1. InGa7Sb8 [Cm], close pair: PBE shortest In–In distance 4.481 Å